Simulation summary

rhombohedral C₅Hf₈ (R-3m), Ti_Hf (3-fold site), 1 in 16; PBE; DOS near E_F (about ±0.4 eV) 0.411 states/eV per atom
Ta2NbRu9 (Cmmm), Pt substituting for Ru (site 2 of 4), 11.1% Pt; PW91; DOS near E_F (about ±0.4 eV) 0.985 states/eV per atom
trigonal Hf₂Se₈TiZr (P-3m1); r2SCAN; DOS near E_F (about ±0.4 eV) 0.114 states/eV per atom
tetragonal CuOsZr₂ (P4/mmm), Zr_Cu (q = 0), 32-atom cell; PBE; DOS near E_F (about ±0.4 eV) 0.829 states/eV per atom
TaW5Mo2 (Pm), neutral W vacancy (next to 1 Mo, 1 Ta and 6 W), 32-atom cell; r2SCAN+D3(BJ)-ATM; DOS near E_F (about ±0.4 eV) 0.492 states/eV per atom
rhombohedral CNNb₂ (R-3m); PBE; DOS near E_F (about ±0.4 eV) 0.330 states/eV per atom
hexagonal PtRu₅ (P-6m2), Va_Ru (q = 0) (site 1 of 3), under +1.5% of biaxial strain in the (0001) plane, 24-atom cell; r2SCAN+SOC; DOS near E_F (about ±0.4 eV) 1.032 states/eV per atom
LiMg14Zr (Amm2); rev-vdW-DF2; DOS near E_F (about ±0.4 eV) 0.493 states/eV per atom
cubic Ba₂O₆TaZr (Fm-3m), Va_Ta (q = 0), 40-atom cell; AM05 (remark: doubtful); DOS near E_F (about ±0.4 eV) 0.112 states/eV per atom
rhombohedral C₃Mo₂Ti₂ (R3m), Va_C (q = 0) (site 2 of 3), 28-atom cell; LAK; DOS near E_F (about ±0.4 eV) 0.499 states/eV per atom
Ta2VB6 (R-3m); r2SCAN+SOC; DOS near E_F (about ±0.4 eV) 0.384 states/eV per atom
trigonal Al₆CoCu₂Ni (P3m1), Va_Al (q = 0) (next to 6 Al, 3 Co and 3 Cu), 30-atom cell; r2SCAN; DOS near E_F (about ±0.4 eV) 0.293 states/eV per atom
monoclinic Al₆TiW (C2/m); PBE; DOS near E_F (about ±0.4 eV) 0.306 states/eV per atom
Li4AgCuBi2 (R3m), neutral Ag-on-Cu antisite, 32-atom cell; vdW-DF2 (remark: doubtful); DOS near E_F (about ±0.4 eV) 0.091 states/eV per atom
rhombohedral BInP₂ (R3m); revPBE+D3(BJ); DOS near E_F (about ±0.4 eV) 0.091 states/eV per atom
hexagonal VSe (vanadium(II) selenide) (P6₃/mmc), (11-20) facet, 7.3 Å film; r2SCAN+rVV10 (remark: not the ground state); DOS near E_F (about ±0.4 eV) 0.656 states/eV per atom; spin polarization P close to the Fermi level 51.04 %; largest atomic spin magnetic moment 2.527 μ_B